Computed values

Mg3RhPt2In3 intermetallic (P-62m) by GGA-PBEsol => computed band-gap energy 0.0 eV
ordered PbSe0.5Te0.5(1 0 0) surface (Pmn2_1), 9.1 Å thick film by WC => ionization potential (IP) 4.6 eV
TiNiCu2, (001) film, about 10 Å thick ({001} on the underlying tetragonal axes), with Al for the outermost Cu by PBEsol+DMFT => computed band-gap energy 0.0 eV
VO (P4/nmm), (100) surface, 7.0 Å film by r2SCAN+D3(BJ) => E_vac − E_F 3.5 eV
AlB4N3P2 (Imm2), Ge substituting for P, 1 in 10 by GGA-PBEsol => ΔE_sub 3.2 eV
indium telluride In2Te (Cmcm), (0 1 0) surface plane, 19.4 Å thick film by GGA-PBEsol => near-Fermi-level density of states (DOS, window half-width ≈ 0.2 eV) 0.344 states/eV per atom
Ga2GeTe(1 1 0) surface (I-42d), 16.8 Å thick film by DFT-LDA => electron affinity (EA) 4.3 eV
Cs2CuAgO2 (Fmmm) by MACE-MPA-0 (machine-learned potential) => incompressibility 23 GPa